Simulation summary

non-crystalline SiO₂ with 4.1 surface OH groups per square nanometer, (tert-butyl)phosphine adsorbed, 1.45 nm² supercell by ωB97M-V//r2SCAN+rVV10 (remark: not checked against measurements; one patch of a glass that a learned potential made; the slab has a lower form) -> molecular adsorption energy (negative if bound) -0.84 eV
bare Mo(110) surface, 1-hexyne adsorbed, 1.12 nm² supercell by RPBE//r2SCAN+rVV10 (remark: not checked against measurements) -> molecular adsorption energy (negative if bound) -2.84 eV
a-MoO₃ surface (4.1 OH nm⁻²) representing the native oxide of molybdenum, HfI4 adsorbed, 1.46 nm² supercell by rev-vdW-DF2//r2SCAN+rVV10 (remark: not checked against measurements; includes a rearrangement of the surface; one patch of a glass that a learned potential made) -> molecular adsorption energy (negative if bound) -1.22 eV
bare Ru(0001), iodoethane adsorbed, 1.01 nm² cell by rev-vdW-DF2//r2SCAN+rVV10 (remark: this method missed its lab check on desorption) -> molecular adsorption energy (negative if bound) -1.41 eV
NH₂/NH-terminated amorphous Si₃N₄ (4.3 NH₂/nm², 4.3 NH/nm²), MoCl5 adsorbed on a full inhibitor layer of acetic acid (bound by AcOH + NH2* → C2H3O2* + NH3; 4.3 per nm²), less one molecule per cell,, 1.16 nm² supercell by optB88-vdW//r2SCAN+rVV10 (remark: not checked against measurements; one patch of a glass that a learned potential made; the slab has a lower form) -> molecular adsorption energy (negative if bound) -1.40 eV
bare TiSi₂(001) in the C54 phase, tricarbonyl(trimethylenemethane)ruthenium adsorbed on a full inhibitor layer of butanal (bound by butanal → C4H7O* + H*; 3.8 per nm²), 1.57 nm² supercell by optB88-vdW//r2SCAN+rVV10 (remark: not checked against measurements; the inhibitors move aside, over an unknown barrier; the slab has a lower form) -> molecular adsorption energy (negative if bound) -0.90 eV
bare TiN(100) slab, 1-hexene adsorbed, 1.16 nm² supercell by r2SCAN+rVV10 (remark: not checked against measurements; crowded by its periodic images) -> molecular adsorption energy (negative if bound) -0.86 eV
non-crystalline HfO₂ with 6.7 surface OH groups per square nanometer, (cyclopentadienyl)tris(dimethylamido)hafnium adsorbed on a full inhibitor layer of ethanethiol (bound by EtSH + OH* → C2H5S* + H2O; 3.3 per nm²), 1.19 nm² supercell by HSE06-D3(BJ)//r2SCAN+rVV10 (remark: not checked against measurements; one patch of a glass that a learned potential made) -> molecular adsorption energy (negative if bound) -1.01 eV
non-crystalline Ta₂O₅ with 4.7 surface OH groups per square nanometer, tetrakis(dimethylamido)hafnium adsorbed, 1.27 nm² supercell by rev-vdW-DF2//r2SCAN+rVV10 (remark: not checked against measurements; one patch of a glass that a learned potential made; the slab has a lower form) -> molecular adsorption energy (negative if bound) -1.83 eV
non-crystalline TiO₂ with 4.1 surface OH groups per square nanometer, butylphosphonic acid adsorbed, 1.46 nm² supercell by ωB97M-V//r2SCAN+rVV10 (remark: not checked against measurements; one patch of a glass that a learned potential made) -> molecular adsorption energy (negative if bound) -2.18 eV
non-crystalline Al₂O₃ with 7.2 surface OH groups per square nanometer, MoOCl4 adsorbed on a full inhibitor layer of (dimethylamino)trimethylsilane (bound by SiMe3(NMe2) + H* → SiC3H9* + C2H7N; 2.7 per nm²), 1.11 nm² supercell by optB88-vdW//r2SCAN+rVV10 (remark: not checked against measurements; one patch of a glass that a learned potential made; the slab has a lower form) -> molecular adsorption energy (negative if bound) -0.92 eV
AlN(0001) slab in which three of every four top aluminum atoms carry NH₂ and the fourth carries NH₃, bis(ethylcyclopentadienyl)ruthenium adsorbed, 1.00 nm² supercell by rev-vdW-DF2//r2SCAN+rVV10 (remark: not checked against measurements; crowded by its periodic images; the polar slab has an unscreened field) -> molecular adsorption energy (negative if bound) -0.71 eV
bare Cu(111), SiH2I2 adsorbed, 0.88 nm² cell by optB88-vdW//r2SCAN+rVV10 (remark: not checked against measurements; the adsorbed molecule has a nearly broken bond) -> molecular adsorption energy (negative if bound) -1.96 eV
bare W(110) surface, MoF6 adsorbed on a full inhibitor layer of trimethoxy(propyl)silane (bound by Si(nPr)(OMe)3 → SiC5H13O2* + CH2O* + ½ H2; 2.0 per nm²), 1.48 nm² supercell by rev-vdW-DF2//r2SCAN+rVV10 (remark: not checked against measurements; the adsorbed precursor is ionized, so this holds only at about one per cell) -> molecular adsorption energy (negative if bound) -1.90 eV
hydroxylated monoclinic ZrO₂(1̄11) with 4.5 bridging OH nm⁻², HfCl4 adsorbed, 1.33 nm² supercell by HSE06-D3(BJ)//r2SCAN+rVV10 (remark: not checked against measurements; includes a rearrangement of the surface) -> molecular adsorption energy (negative if bound) -3.88 eV
bare Ge(100), with buckled dimers (p(2×2)), GeH4 adsorbed, 1.28 nm² cell by HSE06-D3(BJ)//r2SCAN+rVV10 (remark: not checked against measurements) -> molecular adsorption energy (negative if bound) -0.51 eV
bare Pt(111), HfCl4 adsorbed on a full inhibitor layer of acetylacetone (enol) (bound by Hacac → C5H7O2* + ½ H2; 2.4 per nm²), 1.67 nm² cell by r2SCAN+rVV10 (remark: not checked against measurements) -> molecular adsorption energy (negative if bound) -1.20 eV
silicon (100) surface, 2×1 dimer reconstruction, with one chlorine atom on each dimer atom, GeH4 adsorbed, 1.18 nm² supercell by r2SCAN+rVV10 (remark: not checked against measurements) -> molecular adsorption energy (negative if bound) -0.14 eV
wz-CoO(0001) with 5.7 bridging OH nm⁻², as a model of the native oxide on cobalt, butanethiol adsorbed, 1.40 nm² supercell by r2SCAN+rVV10 (remark: not checked against measurements; includes a rearrangement of the surface) -> molecular adsorption energy (negative if bound) -1.12 eV
OH-covered Cu₂O(100) (5.6 bridging OH per nm²), a model for native Cu oxide, tricarbonyl(trimethylenemethane)ruthenium adsorbed on a full inhibitor layer of ethanol (bound by EtOH + OH* → C2H5O* + H2O; 5.6 per nm²), 1.43 nm² supercell by r2SCAN+rVV10 (remark: not checked against measurements) -> molecular adsorption energy (negative if bound) -0.40 eV
H-covered Si₀.₅Ge₀.₅(100)-(2×1) in which both atoms of every dimer carry one H each, Mo(CO)6 adsorbed, 1.22 nm² supercell by rev-vdW-DF2//r2SCAN+rVV10 (remark: not checked against measurements; one random arrangement of the alloy) -> molecular adsorption energy (negative if bound) -0.36 eV
amorphous InGaZnO4 with 6.9 OH per nm², MoO2Cl2 adsorbed on a full inhibitor layer of butanethiol (bound by BuSH + OH* → C4H9S* + H2O; 5.2 per nm²), 1.16 nm² cell by optB88-vdW//r2SCAN+rVV10 (remark: not checked against measurements; one patch of a glass that a learned potential made; the slab has a lower form) -> molecular adsorption energy (negative if bound) -0.55 eV